DFT results

| compound | symmetry | case | functional | remark | result |
|---|---|---|---|---|---|
| Ta4N5 (tantalum nitride) | I4/m | one F atom captured by the N monovacancy, the lowest of the inequivalent N sites, F next to 4 Ta and 12 N, including the vacancy's formation, F taken from F2 gas, removed N referred to the pure element | r²SCAN | not checked against measurements | E_sol (no ZPE) -0.33 eV; dissolution energy including zero-point vibrational energy -0.32 eV |
| NbAl3 | I4/mmm | interstitial Cl, most stable site, Cl taken from Cl2 gas | r2SCAN+rVV10 on rescaled r2SCAN geometries | not checked against measurements | E_sol (no ZPE) 5.04 eV; ZPE-corrected solution energy (ZPE from r2SCAN) 5.08 eV |
| MoSi2 (molybdenum disilicide) | I4/mmm | Hf_Si center | RPBE on r2SCAN geometries | not checked against measurements; may not be converged with the cell's size | dissolution energy of Hf with elemental bulk Hf and Si as reference states 1.70 eV |
| TiSi | Pnma | Sn on Ti's site | r²SCAN | not checked against measurements | dissolution energy of Sn with elemental bulk Sn and Ti as reference states 4.91 eV |